Simulation summary

| Formula | Space group | Theory | Result |
|---|---|---|---|
| AlRuSc2 | Fm-3m | r2SCAN | calculated density 5.11 g/cc; cohesive energy (E_coh) 5.04 eV per atom; electronic density of states at the Fermi level N(EF) 0.536 per eV per atom |
| W4Ge3 | P4/mmm | r2SCAN | cell volume per atom 15.3 Å3/atom |
| RhVS3 | R-3 | r²SCAN+rVV10 | magnetic moment per atom 0.00 μB/atom |
| CrGa6FeO12 | C2/c | r²SCAN+U | calculated density 5.70 g/cc |